Calculated properties

A neutral Bi-on-Tl antisite in TlBiS2 (R-3m) (under +1.5% of biaxial strain in the (0001) plane, 28-atom cell) was studied in DFT (PBE) (remark: doubtful), where its total spin moment m_s of the cell equals 0.243 μB and its largest single-site spin moment (m_max) equals 0.050 μB.
Copper at the cadmium position in Zn5CdSTe5 (P3m1) (1 in 4) was studied in r2SCAN meta-GGA (remark: doubtful: the moment doesn't fit the electron count, so bands are partly filled on this k-mesh), where its total spin moment m_s of the cell equals 0.556 μB and its largest single-site spin moment (m_max) equals 0.111 μB.
Within DFT (PBE), Se substituting for As in K2GeAs2 (C2/c) (1 in 12) is found to have a total spin moment m_s of the cell of 0.981 μB and a largest single-site spin moment (m_max) of 0.074 μB.
Within r2SCAN meta-GGA, iron at the silicon position in wurtzite SiC (1 in 18) (remark: doubtful) is found to have a total spin moment m_s of the cell of 4 μB.
Within PBE+D3(BJ), Bi substituting for Te in In4TeSeS2 (R3m) (1 in 4) (remark: doubtful: the moment doesn't fit the electron count, so bands are partly filled on this k-mesh) is found to have a total spin moment m_s of the cell of 0.631 μB and a largest single-site spin moment (m_max) of 0.174 μB.
Within DFT (PBEsol), nitrogen at the selenium position (site 1 of 3) in CdMgSSe (Pmm2) (1 in 6) (remark: doubtful: the moment doesn't fit the electron count, so bands are partly filled on this k-mesh) is found to have a total spin moment m_s of the cell of 0.824 μB and a largest single-site spin moment (m_max) of 0.219 μB.
Chromium at the nickel position in hexagonal perovskite NiRbCl3 (1 in 6) was studied in revPBE, where its total spin moment m_s of the cell equals 12 μB and its largest single-site spin moment (m_max) equals 2.731 μB.
Within r²SCAN+D3(BJ), bismuth at the hafnium position in TiHfSr2O6 (I4/m) (1 in 4) (remark: doubtful) is found to have a total spin moment m_s of the cell of 0.111 μB and a largest single-site spin moment (m_max) of 0.015 μB.
Tin at the indium position in Al2GaInN4 (P-42m) (1 in 4) was studied in PBE+D3(BJ) (remark: doubtful), where its total spin moment m_s of the cell equals 0.000 μB and its largest single-site spin moment (m_max) equals 0.000 μB.
Pb substituting for Cr in CuCrO2 (C2/m) (1 in 8) was studied in r2SCAN meta-GGA, where its total spin moment m_s of the cell equals 2 μB and its largest single-site spin moment (m_max) equals 2.828 μB.
Nitrogen at the oxygen position in portlandite CaH2O2 (1 in 12) was studied in PBE+D2, where its total spin moment m_s of the cell equals 1 μB and its largest single-site spin moment (m_max) equals 0.228 μB.
Within r²SCAN+rVV10, Sb substituting for S (site 3 of 4) in ZrSn3S8 (C2/m) (12.5% Sb) (remark: doubtful) is found to have a total spin moment m_s of the cell of 0.285 μB and a largest single-site spin moment (m_max) of 0.047 μB.